Simulation summary

When a neutral zirconium antisite on the bismuth site in HfZrBi in I4mm (27 atoms/cell) is calculated with r2SCAN, the mean outward NN displacement Δr around the defect is 0.031 Å and the maximum displacement of a host atom from its unrelaxed position is 0.125 Å.

When a neutral rhodium vacancy defect (5-fold site) in BaRh6Ge4 in P-6m2 (pure-element reservoirs, 33-atom supercell) is calculated with r2SCAN+D3(BJ)-ATM, the formation energy is 1.98 eV.

We ran HSE06 on the (11-20) surface of Ca2BiSb in R3m (7.3 Å film) (remark: doubtful: it includes the strain energy of another functional's geometry) and found that its surface energy σ is 0.70 J m⁻².

When the (11-20) surface of ordered BaZnSi0.5Sn0.5 in P-6m2 (9.0 Å thick film) is calculated with PBEsol (remark: doubtful: the gap is so narrow that the bands may be crossed or inverted), the computed direct band gap is 0.121 eV.

When Nb6CuPb in Pm-3 is calculated with PET-MAD-S 1.6 (machine-learned potential), the cell volume per atom is 18.1 Å^3/atom.

We ran r2SCAN+rVV10 on IrPd3Ni4Si8 in Cm and found that its D(E) averaged from about 0.4 eV below to about 0.4 eV above EF is 0.277 states/eV per atom.

When SrRuFeO6 in P312 is calculated with r2SCAN+rVV10 (remark: doubtful: the gap is so narrow that the bands may be inverted), the electron effective mass is 3.17 m0.

When the (11-20) surface of NiAgF2 in R-3m (4.4 Å film) is calculated with HISS, the computed band-gap energy is 0.00 eV.